OFR2 run on IrPdCuGa in F-43m finished: DOS within ~0.4 eV of E_F = 0.435 states/eV per atom
LDA run on discandium carbide (Sc2C) in P-3m1, substitutional P on the C site (P_C), sublattice concentration 1/9 finished: DOS within ~0.4 eV of E_F = 0.888 states/eV per atom
vdW-DF-cx run on Sr3Rh2Cu in R-3c, neutral vacant Rh site (Va_Rh), supercell of 24 atoms finished: DOS within ~0.4 eV of E_F = 0.577 states/eV per atom
BEEF-vdW run on TaNbW2C3 in R3m, neutral vacant Ta site (Va_Ta), supercell of 28 atoms finished: DOS within ~0.4 eV of E_F = 0.393 states/eV per atom
r²SCAN+rVV10 run on ScB2C in Pmma, substitutional P on the C site (P_C), sublattice concentration 1/8 finished: DOS within ~0.4 eV of E_F = 0.220 states/eV per atom
EV93 run on Sn7Ge2Si5 in Imm2, substitutional In on the Sn site (In_Sn) (site 6 of 7), sublattice concentration 1/14 finished: DOS within ~0.4 eV of E_F = 0.118 states/eV per atom
r²SCAN run on Zr4VCN4 in Cm finished: DOS within ~0.4 eV of E_F = 0.388 states/eV per atom
r²SCAN run on V2AlC MAX phase in P63/mmc, Ta substituting for V, 1 in 16 finished: DOS within ~0.4 eV of E_F = 0.517 states/eV per atom